DFT results

(Gd, F)-codoped Hf0.5Zr0.5O2 in the antipolar Pbca structure (6.25% cation and 3.12% anion substitution, respectively), stress-free, one quasi-random Hf15Zr15Gd2O62F2 cell; PBEsol (remark: not checked against measurements); energy relative to the polar orthorhombic Pca2_1 phase: -11.0 meV per formula unit
coincidence interface of Al3Sc(111) with N-terminated wurtzite AlN(000-1), matched at 4:13 surface cells, rotated by 13.9°, AlN strained by 3.2% and 3.2%; RPBE (remark: the same calculation in r2SCAN missed its lab check; an idealized interface; a lower structure may exist); work of separation for cleavage at the interface, each surface retaining its interfacial atoms: 2.98 J m⁻²
SiF2CH3(ads) → SiFCH3(ads) + F(ads) on the Mo(110) surface; rev-vdW-DF2 (remark: not checked against measurements); energy change of the surface reaction, each species adsorbed on its own: 0.19 eV
unsupported 8-cation-layer (011) slab cleaved from ferroelectric o-HfO2 (Pca21), polar axis c, at -1.5% biaxial strain, bare, faces named by its polarization as cut; HSE06 on r2SCAN+rVV10 geometries (remark: not checked against measurements; the film left that phase as it relaxed, and what it became depends on the search; the k-mesh can miss a band edge); ionization potential of the positively poled surface: 6.75 eV; IP (P⁻ surface): 6.75 eV; electron affinity χ of the positively poled surface: 1.39 eV; χ (P⁻ surface): 1.39 eV; calculated band-gap energy (counting any surface states): 5.36 eV
monoclinic ZrO2 (space group P21/c), substitutional N impurity at the O site, on the 4e site with 3 Zr + 1 O neighbours at a mean 2.21 Å, with the pure elements as reservoirs; HSE06 (remark: an unsure finite-size correction; not checked against measurements); E_f(q = +5, E_F = E_VBM): -1.97 eV
an isolated pair of neutral Ar and Xe atoms, lowest electronic state found, relative to the separate atoms; scalar-relativistic Hartree-Fock (remark: the same calculation in r2SCAN missed its lab check on noble gases' repulsion below 80 eV); pair interaction energy at an interatomic distance of 0.25 Å: 10032.9 eV; pair interaction energy at an interatomic distance of 0.3 Å: 6611.1 eV; pair interaction energy at an interatomic distance of 0.35 Å: 4464.1 eV; pair interaction energy at an interatomic distance of 0.4 Å: 3144.3 eV; pair interaction energy at an interatomic distance of 0.45 Å: 2298.5 eV; pair interaction energy at an interatomic distance of 0.5 Å: 1732.7 eV
dimerized Si(100)-(2×1) surface saturated with one H atom per dimer atom, full inhibitor layer of butanal (bound by butanal + H* → C4H9O*), 1.18 nm² cell, 6.8 molecules per nm²; ωB97M-V//r2SCAN+rVV10 (remark: r2SCAN+rVV10 missed its lab check on layers' densities and losses; this layer may not form); total reaction energy of the layer divided by its number of molecules: -1.96 eV; ΔE for re-adding the most weakly bound molecule to the layer: -1.99 eV
SiH3CH3(ads) → CH3(ads) + SiH3(ads) on NbSi2(10-12) with Si termination; r2SCAN+rVV10//rev-vdW-DF2 (remark: the same calculation in rev-vdW-DF2 missed its lab check); activation energy (E_a) relative to the adsorbed reactant state: 1.28 eV; transition-state energy relative to the gas-phase reactant: 0.37 eV
aqueous cleavage of the Si-H bond of SiH(SiH3)2-H (a cluster model of silicon) by HF with acetic acid, 3 further explicit waters, etchant at 1 mol/L, its parts already together, associative path; PBE0-D3(BJ)/SMD//B3LYP-D4 (remark: this method missed its lab check; the change with temperature is unreliable); lg(k/s⁻¹) per bond from Eyring theory at 80 °C and c(preassociated etchant) = 1 mol/L: -1.2
cubic Pt (space group Fm-3m), interstitial C atom at a coherent twin interface on the (111) plane; r²SCAN; Bader charge of C at the lowest-energy site in the fault: -0.26 e; nearest-neighbor distance of C at the most stable fault site: 1.918 Å; QTAIM charge of C at a site remote from the fault: -0.25 e; d_NN(C) far from the fault: 1.913 Å; defect relaxation volume away from the fault, in the bulk-like region: 11.2 Å3
trigonal Te (space group P3121), W interstitial; r2SCAN+rVV10 (remark: this charge state isn't settled); d_NN(W–Te) at q = +2: 2.53 Å; d_NN(W–Te) at q = 0: 2.63 Å
Hf(NEtMe)4 adsorbed on amorphous Al2O3 with 7.2 F per nm², coverage 0.45 per nm², intact; rev-vdW-DF2//r2SCAN+rVV10 (remark: not checked against measurements; one small patch, and a learned potential made the glass; the surface is metastable, as it has a lower form; a bond of the surface opens); E_ad (negative values indicate attraction to the surface): -2.39 eV
4H-SiC (space group P63mc), interstitial Si, 4H polytype, charge -1, spin 1/2, about C1 symmetry, nucleus: Si with 2 C at 1.79 to 1.85 Å and 3 Si at 2.04 to 2.48 Å, part of the defect and with the most spin; DD-PBE0 on HSE06 geometries (remark: this charge is never the stable one; the isotropic part lacks core polarization); ²⁹Si isotropic hyperfine coupling constant: -184 MHz; axial spin-dipolar term b of the ²⁹Si A-tensor (A∥ = a_iso + 2b): -54.2 MHz
Ti at the Rh/TiN coincidence phase boundary with (111) planes facing each other and N-terminated TiN, one solute atom per 1.00 nm², matched at 16:13 surface cells, rotated by 13.9°, TiN strained by -0.4% and -0.4%; RPBE (remark: the same calculation in r2SCAN missed its lab check; an idealized interface, with no sites tried inside the TiN); Rice-Wang change in work of separation per solute atom, solute on the Rh fracture surface (negative if embrittling): 0.91 eV
GaAs (space group F-43m), Cd on Ga's site at the antiphase boundary on (110), after sliding sideways from the ideal structure, charge -1; r2SCAN (VASP) (remark: not checked against measurements; the reference site may not be converged); ΔE_seg (site adjacent to the fault plane, nearest position, negative = segregation favored): 0.278 eV; segregation energy at the lowest-energy site near the fault (negative = bound): -0.112 eV
gaseous OsCp2, name: bis(cyclopentadienyl)osmium; ωB97X-D3(BJ); Hirshfeld charge q(Os): 0.10 e; Hirshfeld fragment charge of each Cp: -0.05 e